According to DFT (PBEsol), AgAlSTe (space group Cc) has a mean electron effective mass of 0.15 electron masses.
According to DFT (PBEsol), a Mo-on-Si substitution (MoSi) in cubic perovskite strontium metasilicate (site fraction 1/8) (remark: doubtful: differences from other cells or methods may come from unequal k-meshes, smearings or other settings) has a largest spin moment on one atom of 1.111 μB.
At the hybrid DFT (HSE06) level, PtAg$_5$(110) surface (space group P4/mmm) (4.0 Å thin film) shows a computed band gap of 0.00 eV.
According to hybrid DFT (HSE06), PtAg$_3$(311) surface (space group Pm-3m) (6.0 Å thin film) has a work function of 4.30 eV.